{"compound": "orthorhombic YF3", "space_group": "Pnma", "system": "O on F's site, site 4c at 0.48 0.25 0.91", "method": "HSE06", "no-phonon line energy for electron trapping by the defect in charge state 0 [eV]": 6.03, "reorganisation energy λ for electron capture by a centre of charge 0 [eV]": 2.11, "mean energy of the phonons coupled to electron capture by a center of charge 0 [meV]": 39, "lower bound on the electron–phonon coupling strength (Huang–Rhys S) for electron capture at defect charge 0": 54.0, "classical CC-diagram barrier to nonradiative electron trapping by a defect of charge 0 [eV]": 1.82, "emission peak energy for radiative electron capture in charge state 0 [eV]": 3.92}
{"compound": "tetragonal LiBeP", "space_group": "P4/nmm, No. 129", "system": "Be antisite on the Li site (Be_Li)", "method": "r2SCAN with HSE06 band edges", "transition level ε(+1/0) measured from the VBM [eV]": 1.60, "transition level ε(+1/0) measured down from the CBM [eV]": 0.17}
{"compound": "tetragonal BaMg2Pt2(101) slab", "space_group": "I4/mmm, No. 139", "system": "terminated by a half layer of Ba, with Mg beneath", "method": "r2SCAN", "surface energy per unit area [J m⁻²]": 0.94}
{"compound": "K3PaSn2S6", "space_group": "C2/m", "system": "S vacancy, site 4i at 0.26 0 0.71", "method": "r2SCAN+rVV10 with HSE06 band edges", "remark": "further charges may be stable", "number of unpaired electrons in the +2 charge state": 0.00, "number of unpaired electrons in the +1 charge state": 1}
{"compound": "6-MnP4(001) slab", "space_group": "P-1, No. 2", "system": "P-terminated, with P and Mn beneath, from the bulk band edges", "method": "r2SCAN", "E_vac − E_VBM [eV]": 5.51}
{"compound": "cubic TiW7(100) slab", "space_group": "Im-3m, No. 229", "system": "terminated by a half layer of W, with TiW3 beneath", "method": "r2SCAN", "perpendicular relaxation of the outermost tungsten atoms away from the slab's central plane [angstrom]": -0.25}
{"compound": "orthorhombic PaSeBr", "space_group": "Pmmn, No. 59", "method": "r2SCAN+rVV10", "Pa–Se nearest-neighbor distance [angstrom]": 2.83, "Pa–Br nearest-neighbor distance [angstrom]": 2.88}
{"compound": "orthorhombic Sr2PdO3(110) slab", "space_group": "Immm, No. 71", "system": "Sr2PdO2-terminated, with O beneath", "method": "r2SCAN", "work function φ [eV]": 3.21}